DFT results

1. Co (P63/mmc), (0001) cleavage through a layer of substitutional In on Co sites, 4.78 In atoms/nm² (1 per 4 primitive surface cells), charge-neutral supercell, cleaved between atomic layers 1.98 Å apart: RPBE on rescaled PBEsol geometries (remark: not checked against measurements) rigid ΔW_sep per In atom (doped minus pure crystal) -1.21 eV, ideal cleavage strength (rigid separation, estimated at the opening where the PBEsol stress peaks) 23.1 GPa, relative change in peak traction with respect to the pure crystal, estimated at the PBEsol peak opening -20.2 %